Calculated properties

a-In-Zn-O (cation ratio In:Zn = 1:1), O atom (bonded to 4 In; 3.37 Å from the defect) at interstitial H (charge -1; as H on metal; nearest metals Zn at 1.6 Å, In at 1.9 Å, Zn at 2.4 Å, Zn at 2.7 Å and In at 2.8 Å); HSE06 on r²SCAN geometries (remark: such values missed their lab check; a learned potential made the glass; usually not the lowest form at this charge); ¹⁷O QCC (C_Q) 3.13 MHz
gaseous Y(OMe)2, name: dimethoxoyttrium; ωB97M-V//ωB97X-D3(BJ) (remark: not checked against measurements); ionization energy without geometry relaxation 5.48 eV; adiabatic ionization energy 5.41 eV; vertical electron affinity 0.72 eV; EA_adiab 0.80 eV; vertical photodetachment energy of the anion 0.81 eV
zinc blende Al0.67Sc0.33N doped with Ti on 6.25% of cation sites, charge-compensated by cation vacancies on 2.08% of cation sites, unstressed, disorder represented by a single Al28Sc16Ti3N48 quasirandom cell; r²SCAN (remark: not checked against measurements); unit-cell dimension a 4.560 Å
low quartz (SiO2), (Ge_Si + O_i) complex, C1-symmetric defect with net charge -1; r²SCAN; bond length r(O–Si) in the defect centre 1.798 Å; net spin magnetic moment 1 μB
fully oxygen-covered TiN(111), with the O adatoms extending the N sublattice and a third of them carrying H, C atom (in C7H18NSi, which has no bond to the surface; bonded to 2 H and 2 C; one of 2 alike) of reacted trimethyl(pyrrolidino)silane (turned into C7H18NSi (with H from the slab, with no bond to the surface)), areal coverage of 1.08 per square nanometer; r²SCAN ΔSCF on r²SCAN+rVV10 geometries (remark: its lab check passed, but had no case like this; an idealized termination; other products may be lower; the hole is probably overscreened in this small cell; a charge-transfer final state, so the main line may lie higher); C 1s BE (vs. E_F, one-point calibration to experiment) 286.63 eV
a-WO3 with 4.1 OH/nm² (W native oxide model), reaction MoCl5 → MoCl4* + Cl* at a full inhibitor layer of bis(dimethylamino)dimethylsilane (bound by SiMe2(NMe2)2 + 2 H* → SiC4H13N* + C2H7N; 2.0 per nm²), 1.46 nm² surface unit cell, gas-phase pressure of 10 Pa; transition-state theory on rev-vdW-DF2//r²SCAN+rVV10 (remark: not checked against measurements; from a constrained structure, not a true saddle; one patch of a glass that a learned potential made; the reference layer relaxed to a lower form; with estimated vibrations); log10 of the forward rate constant from the adsorbed state (s⁻¹) at 400 °C 8.7
aqueous equilibrium [TiO2Cl(OH)]²⁻ + Cl⁻ + H⁺ ⇌ [TiOCl2(OH)2]²⁻; PBE0-D3(BJ)/SMD//B3LYP-D4 with no outer waters and a literature proton hydration energy (remark: not checked against measurements, and ωB97M-V/SMD's mean absolute error on binding constants is 8.1 log units); common logarithm of the reaction equilibrium constant at 25 °C 18.2
bare NiSi(010), in the setting Pnma, whose b is the shortest axis, surface Ni atom (bonded to 4 Si, and to C and Al of the adsorbate; 0.3 Å above the adsorbate-free surface's top heavy atom) beside intact adsorbed AlMe3, coverage 0.89 per nm²; PBEsol ΔSCF on r²SCAN+rVV10 geometries (remark: its lab check passed, but had no case like this; the thin slab distorts; the surface is metastable, as it has a lower form; at best metastable, as a reacted form is lower); E_B(Ni 2p3/2) − E_B(substrate Ni 2p3/2) -0.51 eV